Within HSE with spin-orbit coupling, exact exchange interpolated by composition, InAs strained by −1.5% is found to have a height of the lowest X or L valley of 1.12 eV.